First-principles data

Calculations on a C atom (bonded to 3 H and N) of intact adsorbed MeNH2 on clean C54-TiSi₂(001) (at a coverage of 0.64/nm²) with RPBE ΔSCF on r2SCAN+rVV10 geometries (remark: its lab check passed, but had no case like this; the thin slab distorts; the surface is metastable, as it has a lower form) yield a C 1s binding energy (referenced to the Fermi level, calibrated to one measured line) of 286.59 eV. With r2SCAN ΔSCF on r2SCAN+rVV10 geometries, we obtain for a C atom (in C2H6GaN; bonded to 3 H and N; one of 2 alike) of the adsorbed product of the step O-Ga(NMe2)2* + H → O-Ga(NMe2)* + HNMe2 (earlier: Ga(NMe2)3 monomer binds at O-H and loses NMe2 as HNMe2) on α-cristobalite SiO2(101) with 4.9 single silanols per nm² (coverage 0.61 per nm²) (remark: its lab check passed, but had no case like this; the product may have lower forms) a C 1s binding energy (referenced to the vacuum level of the adsorbate-free surface, calibrated to one measured line) of 291.23 eV.